Within LDA, CuCl (F-43m) (on the lattice of CuBr) is found to have an elastic tensor component C44 of 21.95 GPa, a Hill-averaged Poisson ratio of 0.317, a polycrystalline longitudinal sound velocity of 3.689 km s⁻¹, a vt (polycrystal) of 1.910 km s⁻¹ and an elastic Debye temperature θD of 231.3 K. Experimentally, unstrained CuCl (sphalerite, F-43m) has a C44 of 15.35 GPa and a Debye temperature of 240 K (300 K). Experimentally, unstrained CuCl (zincblende, F-43m) has a Poisson's ratio of 0.396 (Hill average from single-crystal stiffnesses, ultrasonic pulse), a longitudinal speed of sound of 3.512 km/s (Hill average from single-crystal stiffnesses, ultrasonic pulse) and a transverse speed of sound of 1.456 km/s (Hill average from single-crystal stiffnesses, ultrasonic pulse).